Simulation summary

We ran LDA on BiLa6Se5(010) (C2/m) (13.0 Å film) and found that its work function Φ is 2.70 eV.

When the (100) surface of BaCoAuP (P4/nmm) (3.8 Å film) is calculated with r2SCAN, the largest on-site spin moment is 0.839 Bohr magnetons.

When AuAgCs2Cl2Br4(100) (I4/mmm) (3.8 Å film) is calculated with HSE06, the surface energy σ is 0.10 J m-2.

We ran HSE06 on AlLa5Se8 (I-4) and found that its calculated HOMO-LUMO gap is 0.875 eV.

When a titanium-on-hafnium substitution (Ti_{Hf}) in hexagonal HfB2 (1 in 8) is calculated with rev-vdW-DF2 (remark: doubtful: it includes the strain energy of another functional's geometry), the substitution energy is 0.18 eV.

We ran rev-vdW-DF2 on an yttrium-on-calcium substitution (Y_{Ca}) in CaBa (R-3m) (1 in 16) and found that its density of states within about 0.4 eV of the Fermi energy is 1.401 states/eV per atom.

We ran HSE06 on the (001) surface of Na5InO4 (Pmmn) (10.9 Å film) and found that its conduction band minimum below the vacuum level is 2.77 eV.

We ran HSE06 on the (010) surface of PtNiCu2Al6 (Cm) (6.2 Å film) and found that its density of states within about 0.2 eV of the Fermi energy is 0.313 states/eV per atom.

When In substituting for Au in BaAuZn2Ge (I4mm) (1 in 5) is calculated with r2SCAN+SOC, the density of states within about 0.4 eV of the Fermi energy is 0.347 states/eV per atom.

We ran HSE06 on Au4Y(100) (C2/m) (10.0 Å film) and found that its calculated band gap is 0.00 eV.

We ran r2SCAN on Au2InSb(11-20) (R-3m) (8.3 Å film) and found that its work function Φ is 4.56 eV.

When neutral antisite silver on the gold sublattice (Ag_{Au}) (site 3 of 4) in SnAg2Au9 (P4/mmm) (24-atom cell) is calculated with vdW-DF3-opt2, the density of states within about 0.4 eV of the Fermi energy is 0.337 states/eV per atom.